{"formula": "two-atom system of uncharged Os and Ir in free space", "case": "lowest-energy spin-unrestricted solution found", "xc": "scalar-relativistic r2SCAN", "⟨S²⟩ value at R = 1 Å": 8.76, "⟨S²⟩ value at R = 1.1 Å": 3.76, "⟨S²⟩ value at R = 1.2 Å": 3.76, "⟨S²⟩ value at R = 1.3 Å": 0.75, "⟨S²⟩ value at R = 1.4 Å": 0.76, "⟨S²⟩ value at R = 1.5 Å": 0.76}